{"compound": "BaMnAl3", "space_group": "Pm-3m", "system": "La substituting for Ba, 1 in 8", "method": "DFT-HSE06", "remark": "doubtful: it includes the strain energy of another functional's geometry", "energy of substitution [eV]": -1.00}
{"compound": "RhPt3", "space_group": "I4/mmm", "system": "(100) surface, 7.8 Å film", "method": "WC", "N(E) within ~0.2 eV of E_F [states/eV per atom]": 1.738}
{"compound": "Zn₄PdPt₃Ba₂", "space_group": "P4̄m2", "system": "neutral Zn vacancy (VZn) (site 2 of 3), 30-atom host supercell, chemical potentials taken from the elemental phases", "method": "rMS-RPBEl", "remark": "doubtful: it includes the strain energy of another functional's geometry", "formation energy [eV]": 1.40}
{"compound": "SnHgCa₂", "space_group": "Fm3̄m", "system": "(110)-oriented surface, film 13.3 angstroms in thickness", "method": "r2SCAN+SOC", "specific surface energy [J m-2]": 0.68}